Al2O3, Ag migration by the interstitial mechanism, corundum, charge +2, unpaired electrons: 1 by RPA+ on r2SCAN's orbitals (remark: this method missed its lab check) -> migration barrier (in all three dimensions) 2.13 eV
MoCoB (Pnma), dilute Y impurity by r²SCAN (remark: it replaces Mo; with a chemical potential of -0.58 eV for the replaced atom) -> heat of solution from its element 1.51 eV
double perovskite Sr2CaTeO6 (10-1) surface, O termination above O, from the bulk band edges by HSE06 -> electron affinity 1.69 eV
Mg2SeS (P3m1), F_Se center, at the chemical potential limit most favorable to the defect by r2SCAN with HSE06 band edges (remark: further charges may be stable) -> formation energy with Fermi level in mid gap 0.37 eV
rock-salt SrSe, H_i center, at the chemical potential limit most favorable to the defect by r2SCAN+rVV10 with HSE06 band edges -> formation energy with Fermi level in mid gap 2.07 eV
Cd2SeS (P3m1), S_i center by r2SCAN+rVV10 with HSE06 band edges -> zero phonon line (electron capture at charge +1) 1.47 eV, relaxation energy (electron capture at charge +1) 0.35 eV, mean phonon energy (electron capture at charge +1) 32 meV, lower bound on the Huang Rhys factor (electron capture at charge +1) 11.1, classical barrier to nonradiative capture (electron capture at charge +1) 0.88 eV, emission peak if radiative (electron capture at charge +1) 1.11 eV
Ba(BF4)3 (11-20) surface (P6_3/m), F termination above 2 F, a half layer of B, F, 2 F, BF2 and BF by r²SCAN (remark: The work function lies outside the usual range, so it may be wrong) -> work function 10.04 eV
Ruddlesden-Popper Sr2SnO4 (I4/mmm), Li_Sr center by r2SCAN with HSE06 band edges -> zero phonon line (electron capture at charge 0) 3.34 eV, relaxation energy (electron capture at charge 0) 1.28 eV, mean phonon energy (electron capture at charge 0) 44 meV, lower bound on the Huang Rhys factor (electron capture at charge 0) 29.3, classical barrier to nonradiative capture (electron capture at charge 0) 0.83 eV, emission peak if radiative (electron capture at charge 0) 2.06 eV
2H-MoS2 (P6_3/mmc), P_Mo center by r2SCAN+rVV10 with HSE06 band edges -> unpaired electrons (charge 0) 1, unpaired electrons (charge -1) 0.00
wurtzite GaN (P6_3mc), Fe_Ga–Ga_i pair by HSE06 (remark: Fe_Ga–Ga_i(+1) has rearranged away from the named sites) -> binding energy (positive if they attract) (Fermi level at the conduction band's bottom) 2.96 eV, binding energy (positive if they attract) (between neutral defects) 3.41 eV
Sr4Mn3O10 (010) surface (Cmce), O termination above Sr and Mn, from the bulk band edges by r2SCAN+U -> ionization potential 4.30 eV
HgZn3Se4 (Pmn21), N on Se's site, site 4b at 0.24 0.66 0.36, in the growth that favours it most by r2SCAN+rVV10 with HSE06 band edges -> formation energy with Fermi level in mid gap 3.02 eV
Ti2Ta2C3 (100) surface (C2/m), a half layer of C termination above Ta by r²SCAN -> outer atoms move out from slab middle (C) -0.16 Å
Pd5AlI2 (I4/mmm) by r2SCAN+rVV10 -> exfoliation energy 24.6 meV/Å², exfoliation energy 50 meV/atom, layer states at Fermi level 0.23 per eV per atom, layer work function 4.65 eV, layer thickness between outermost nuclei 7.23 Å
CrIrCl6 (C2) by r2SCAN+U+rVV10 -> formation energy -1.05 eV per atom
YMg11Pd (C2/m), (021) surface, ending in half a plane of Mg over Mg and Mg3Pd and, on the other side, ending in half a plane of Mg over YMg4 by r²SCAN -> mean surface energy 0.87 J/m², mean tensile surface stress averaged over directions 0.8 N/m
CoCu2Al7 (P4/mnc), dilute Ru impurity by r²SCAN (remark: it replaces Co) -> heat of solution at saturation 0.06 eV, change of volume 7.8 Å³ per solute atom
TbCo2B2 (I4/mmm), (001) surface, ending in Tb over B by r²SCAN -> work function 3.28 eV
CaMn3Cl8 (R-3m) by r2SCAN+U+rVV10 -> exfoliation energy 11.6 meV/Å², exfoliation energy 48 meV/atom, layer ionisation energy 7.44 eV, layer electron affinity 3.29 eV
ZrGe2O6 (C2/c), (100) surface, ending in O over Ge, O and O by r²SCAN -> filled surface states above valence top 0.20 eV, tensile surface stress averaged over directions -0.6 N/m
monoclinic AlNbO4 (C2/m), Cl on O's site, site 4i at 0.37 0 0.81 by HSE06 (remark: further charges may be stable) -> transition level above valence band (+1/0) 3.87 eV, transition level below conduction band (+1/0) 0.80 eV
Nd3CuGeS7 (11-20) surface (P6_3), Nd termination above NdS, from the bulk band edges by HSE06 (remark: 4f levels left out) -> electron affinity 2.08 eV
HgSb2F12 (P-1) by r2SCAN+rVV10 -> layer electron affinity 7.12 eV, layer thickness between outermost nuclei 7.58 Å, layer spacing in the crystal 8.30 Å, shortest contact between layers 2.81 Å
NiIrCuGa (111) surface (F-43m), a half layer of Ni termination above Ga by r²SCAN -> work function 4.67 eV
SrAl2Se4 (Cccm), F_Se center, Wyckoff 8l, (x, y, z) = (0.24, 0.92, 0), allowed chemical potentials minimizing the defect's ΔHf by r2SCAN+rVV10 with HSE06 band edges -> formation energy with Fermi level in mid gap 1.50 eV
LiNbAs2O7 (P1), O vacancy, site 1a at 0.96 0.01 0.64, in the growth that favours it most by r2SCAN with HSE06 band edges (remark: From another starting structure this defect rearranged the whole cell, so a lower form exists, its energies are upper limits, and its levels may be wrong) -> formation energy with Fermi level at valence band top (charge +2) -3.00 eV, formation energy with Fermi level at valence band top (charge +1) -0.26 eV, formation energy with Fermi level at valence band top (charge 0) 0.82 eV, formation energy with Fermi level at valence band top (charge -1) 4.32 eV, formation energy with Fermi level at valence band top (charge -2) 6.50 eV
rhombohedral Al4C3 (R-3m), Al_i center, at the chemical potential limit most favorable to the defect by r2SCAN with HSE06 band edges (remark: further charges may be stable) -> formation energy with Fermi level at valence band top (charge +3) -0.02 eV, formation energy with Fermi level at valence band top (charge +2) 0.99 eV, formation energy with Fermi level at valence band top (charge +1) 2.56 eV, formation energy with Fermi level at valence band top (charge 0) 4.70 eV
AlSb (F-43m), Al vacancy by HSE06 (remark: further charges may be stable) -> transition level above valence band (+1/-1) 0.35 eV, transition level below conduction band (+1/-1) 1.41 eV, transition level above valence band (-1/-2) 0.84 eV, transition level below conduction band (-1/-2) 0.93 eV, transition level above valence band (-2/-3) 1.14 eV, transition level below conduction band (-2/-3) 0.63 eV
KTlPbO2 (C2/m) by r2SCAN+rVV10 -> theoretical least direct gap with spin-orbit coupling 1.58 eV
CaIr2Si2 (I4/mmm), (103) surface, ending in Ir over Si by r²SCAN -> tensile surface stress averaged over directions -0.3 N/m
4H-SiC, N_i–O_i pair by HSE06 (remark: N_i–O_i can rearrange into a lower defect; N_i can rearrange into a lower defect) -> binding energy (positive if they attract) (Fermi level at the valence band's top) 2.06 eV, binding energy (positive if they attract) (Fermi level at the conduction band's bottom) 0.64 eV, binding energy (positive if they attract) (between neutral defects) 1.17 eV
CuPt-type InGaP2, P_Ga center, at the chemical potential limit most favorable to the defect by r2SCAN with HSE06 band edges -> formation energy with Fermi level at valence band top (charge +2) 0.50 eV, formation energy with Fermi level at valence band top (charge +1) 1.05 eV, formation energy with Fermi level at valence band top (charge 0) 1.89 eV, formation energy with Fermi level at valence band top (charge -1) 3.56 eV, formation energy with Fermi level at valence band top (charge -2) 5.37 eV